First-principles data

1. TaTiO₄ in Pmmm: DFT-r2SCAN magnetization M 0.11 μ_B/atom